Calculated properties

PW91 run on MnFe in Pm-3m finished: net magnetization = 1.5 μB/atom
PBE run on rhombohedral LuCs3I3Br3 in R3m, #160, P = 1 GPa finished: V/N = 49 A^3/atom
PBE run on tetragonal Al2RuMo5 in P-4m2, #115, (110) biaxial strain, ε = +1.6% finished: calculated E_gap = 0.0 eV
PBEsol run on tetragonal Ti2SrBaO6 in P4/mmm, #123, (100) biaxial strain, ε = -1.2% finished: energy relative to the unstrained structure = 4.460 meV/atom, average in-plane stress (tensile positive) = -4.706 GPa